Computed values

## Si(001)-(2×1):Cl surface, band of the Ge-Cl stretch of Cl bonded to Ge (one mode per cell) at the reacting site before the step SiCl2(g) + Cl* → SiCl3* (at a surface Ge atom next to Ge), cell area 2.4 nm²
PBEsol results
remark: not checked against measurements
IR band intensity per simulation cell (electric field along the surface normal): 7.5 km/mol

## hydroxylated α-cristobalite SiO2(101) (single silanols, 4.9 OH/nm²), band of the bend of OH bonded to Si (mixed with the Si-O stretch of OH bonded to Si; the lower in wavenumber of 2 such; 3 modes per cell) at the reacting site before the step O-H* + Si(nPr)Cl3 → O-Si(nPr)Cl2* + HCl, cell area 1.6 nm²
PBEsol results
remark: not checked against measurements
IR band intensity per simulation cell (electric field along the surface normal): 180 km/mol